## monoclinic hafnia, strontium–strontium defect pair (SrHf–SrHf)
r2SCAN meta-GGA results
remark: the host may rearrange around Sr_Hf–Sr_Hf(0); the host may rearrange around Sr_Hf(0)
binding energy (Sr_Hf^{×} + Sr_Hf^{×} ⇌ (Sr_Hf–Sr_Hf)^{×}, isolated defects minus complex): 1.26 eV